Simulation summary

According to r2SCAN, ZrTiGe₂ [P6̄m2] (started as P3m1) has a computed electronic band gap of 0.0 eV. At the revPBE level, a sheet of WMoS4 (on the lattice of WMoSe4) shows an EA of 4.7 eV. According to PBEsol, a sheet of ReSSe has a lowest q = 0 optical phonon frequency ν_opt (minus sign if imaginary) of 152.6 cm⁻¹. According to r2SCAN, Ta₅NbC₃ [Cm] has a formation energy from the elements of -0.7 eV atom⁻¹. At the PBE level, ZrTi₂VSi₄ [Pmmm] shows a DOS within ~0.2 eV of EF of 0.568 states/eV per atom. According to r2SCAN+rVV10, eta-AuSn4 [Ccce] has a DOS within ~0.2 eV of EF of 0.412 states/eV per atom. At the LDA level, HfNb2TiC4 [C2/m] (-1.5% biaxial strain in the (100) plane, other dimensions held) shows a computed electronic band gap of 0.0 eV. At the PBE level, NbRuCo₂ [P4/mmm] shows a basal-plane ρλ of 7.144 10⁻¹⁶ Ω m² and an out-of-plane (c-axis) ρλ product of 6.229 10⁻¹⁶ Ω m². According to SevenNet-l3i5 (machine-learned potential), Li₂VNbS₆ [R3] has a lowest q = 0 optical phonon frequency ν_opt (minus sign if imaginary) of 79.29 cm⁻¹. At the Stillinger-Weber (force field) level, CdZnS₂ [P3m1] shows a shear modulus (VRH average) of 38.29 GPa, an isotropic Young's modulus in the Voigt–Reuss–Hill (VRH) scheme of 98.93 GPa, a c11 of 138.4 GPa, a c12 of 52.41 GPa, a c13 of 48.92 GPa and a c33 of 135.2 GPa. According to PBEsol, GeSiO4 [Cmmm] (on the lattice of SnSiO4) (remark: doubtful) has a direction-averaged optical dielectric constant of 4.658. According to PBE+SOC, rutile SnO₂ (+2.25% shear strain between [100] and [001]) has an E_strain of 1.679 meV/atom and a σ_shear of 1.899 GPa. According to PBE+U, Ba₂CrSi₂O₈ [P4bm] has a magnetization M of 0.2 μB per atom. At the r2SCAN+D3(BJ) level, Sn4S3Se4Te [P3m1] shows a formation energy from the elements of -0.4 eV atom⁻¹. According to PBE, SnSi₅C₄Ge₂ [P3m1] (-2.4% uniaxial strain along [1-100]) has an average transverse strain of 0.555 %. According to PBE, VW₃Ge₄Si₄ [Imm2] (at 2.5 GPa) has a DOS within ~0.4 eV of EF of 0.284 states/eV per atom. At the PBE level, B2 AgSc [Pm-3m] shows a compression modulus of 82 GPa. At the PBE level, Y₃Hf₃CoHg₂ [Amm2] (-2.4% uniaxial strain along [010]) shows a DOS within ~0.2 eV of EF of 1.273 states/eV per atom. According to PET-MAD-S 1.6 (machine-learned potential), Al₃Te₄ [Fd3̄m] has a formation energy from the elements of -0.4 eV atom⁻¹. At the LDA level, Ag₃SnP₇ [P2₁/m] shows a directionally averaged hole effective mass (harmonic mean) of 0.513 m₀. At the PBE level, In4S5Se [C2] (at 4 GPa) shows a maximum first-shell bond length around sulfur of 2.745 Å and a volume change of -5.050 %. At the SCAN level, SrAl₂ZrO₆ [P4/mmm] shows a volume per atom of 10 A^3/atom. According to PBEsol, K2TaPO6 [Fm-3m] has a compression modulus of 220 GPa. According to PBE, CrN [I4/mmm] (-1.6% uniaxial strain along [110]) has a lattice parameter a of 2.913 Å, a lattice parameter c of 4.127 Å, a density of 6.259 g/cm³, an avg. NN distance rNN of 2.040 Å, a minimum first-shell distance around Cr of 2.040 Å and a maximum first-shell bond length around chromium of 2.080 Å. Experimentally, unstrained CrN (fcc, Fm-3m) has a density of 6.12 g/cm³.